Compound, System, Method, Remark, Result
polar orthorhombic (Pca21) Hf₀.₅Zr₀.₅O₂ with Sc on 6.25% of the cation sites and compensating vacancies on 1.56% of the O sites, "(001) thin film, in-plane biaxial strain +1%, one Hf₁₅Zr₁₅Sc₂O₆₃ quasirandom supercell, homogeneous ferroelectric switching along the polar/spacer layer-exchange path", r²SCAN+rVV10, -, mean travel of the anions relative to the cations 0.522 Å; effective charge of an anion over its travel -1.92 e
elementary step Ni(CO)₄* → Ni(CO)₃* + CO* over the Al/Ni termination of NiAl(110) after deposition of 12.8 Al atoms per nm², slab cell with a surface area of 0.94 nm², rev-vdW-DF2, this method missed its lab check on clean surfaces' barriers; the saddle has no imaginary mode on a rigid slab; the surface itself rearranges; it binds differently on the clean surface, "energy of the transition state less that on the clean surface, both relative to the gas 0.10 eV"
a-InGaZnO (In:Ga:Zn = 1:3:2), "O atom (bonded to 1 In and 2 Ga at 1.82 to 2.36 Å), melt-quench model no. 4, without defects", DFT (r2SCAN), "such values missed their lab check; a learned potential made the glass; the sign means little, as η is near 1", quadrupole coupling C_Q of ¹⁷O -4.74 MHz; field-gradient asymmetry η 0.92
amorphous InGaO_x (In/Ga = 3/1), "In atom (bonded to 5 O; to 6 O without the defect; 2.04 Å from the defect) at an O vacancy holding one H (charge -1; as H on metal; the missing O was bonded to 1 In and 2 Ga; nearest metals Ga at 1.7 Å, Ga at 1.9 Å, In at 2.0 Å, In at 3.2 Å and Ga at 3.2 Å)", DFT (r2SCAN), "not checked against measurements; a learned potential made the glass; it may ionize in a larger cell; metals trap two of the electrons, and in HSE06 such forms are almost never as stable as charge +1; without the cell's charged background, about 0.2 eV higher per unit of positive charge; with the core hole its sign may differ", initial-state In 1s binding-energy shift (relative to its element's mean in the defect-free film) -0.43 eV; initial-state In 1s binding-energy shift (relative to the same atom without the defect) 0.09 eV
clean AlAs(110), "reaction Te (adatom) + As (top layer) → Te (top layer) + As (adatom) (an adatom's exchange into the top layer), 1.36 nm² cell", r²SCAN+rVV10, not checked against measurements; a spin crossing wasn't calculated; its electronic state is in doubt, activation barrier 1.16 eV; reverse barrier 1.13 eV
reaction TaCl₂I(g) → TaClI(g) + Cl(g), -, CCSD(T)//ωB97X-D3(BJ), not checked against measurements; a ground state's spin is unsure, bond dissociation energy at 0 K 4.73 eV
"trimethylsilylated α-cristobalite SiO₂(101) (2.4 OSiMe3/nm², 2.4 OH/nm²)", "C atom (in a molecule with no bond to the surface; bonded to 3 H and C; 1.4 Å below the adsorbate-free surface's top heavy atom) of intact adsorbed acetylacetone (enol), adsorbed at an areal density of 0.61/nm²", PBEsol ΔSCF on r²SCAN+rVV10 geometries, "not checked against measurements; one of several forms of this termination; at best metastable, as a reacted form is lower", "core-level C 1s binding-energy shift (relative to C bonded to 3 H and C in gaseous Hacac, 1.50 Å from its heavy neighbour) -1.22 eV"
amorphous InZnO_x (In/Zn = 1/3), "18 In atoms, melt-quench model no. 3, without defects", DFT (r2SCAN), "such values missed their lab check, which had only other elements; a learned potential made the glass", mean size of the quadrupole coupling C_Q of ¹¹⁵In (over all) 184 MHz; mean size of the quadrupole coupling C_Q of ¹¹⁵In (over the 10 bonded to 5 O) 180 MHz; mean size of the quadrupole coupling C_Q of ¹¹⁵In (over the 8 bonded to 6 O) 189 MHz
gas-phase dissociation AlCl2(dmp)⁻ → AlCl(dmp)⁻ + Cl, dmp: 3-dimethylaminopropyl, ωB97M-V//ωB97X-D3(BJ), not checked against measurements; the ion is at best metastable; a dipole-bound anion wouldn't show in this basis, dissociation energy at 0 K 4.01 eV
"e + AsH₂Br → H + AsHBr+ + 2e (dissociative ionization, gas phase)", -, B2GP-PLYP-D3(BJ)//ωB97X-D3(BJ), not checked against measurements, thermochemical threshold energy at 0 K 11.56 eV
"(Li, Sc)-codoped w-ZnO with Li on 4.17% and Sc on 4.17% of cation sites", "stress-free, Zn₄₄Li₂Sc₂O₄₈ SQS supercell, one configuration, monodomain", DFT (PBEsol), not checked against measurements, "piezoelectric constant e33 1.30 C/m²; piezoelectric constant e31 -0.63 C/m²; piezoelectric constant e15 -0.47 C/m²; piezoelectric constant e31,f of a clamped film -1.31 C/m²"
"initially bare Al(111), after adsorbing 10.9 F per nm²", "removal of one surface atom as AlF(g), 0.83 nm² cell", rev-vdW-DF2//r²SCAN+rVV10, "not checked against measurements; a rebuilt layer, which a real surface needn't reach; an upper bound", "removal energy (at the easiest site found, with any ligands taken from the surface) 1.89 eV"